Computed values

GGA-PBEsol gives a Pb-on-vanadium substitution (Pb(V)) in tetragonal rutile vanadium(IV) oxide (1 in 8) a substitution energy of 5.38 eV.